Calculated properties

- ordered Sn0.0625Si0.4375Ge0.5 (#6): PET-OMat-S (machine-learned potential) (remark: without LO-TO splitting) highest Γ-point phonon frequency 395 cm⁻¹